AgMgBa (Pnma); TM (remark: doubtful: it includes the strain energy of another functional's geometry); formation energy -0.1 eV/atom
Pt₂BaP₃ (P2₁/c); WC (remark: doubtful: it includes the strain energy of another functional's geometry); formation energy -0.9 eV/atom
SnAu₆In₂Sb (Pmm2); r2SCAN; formation energy -0.1 eV/atom
Ba5CaMg4 (P4/mmm); MS0 (remark: doubtful: it includes the strain energy of another functional's geometry); formation energy 0.0 eV/atom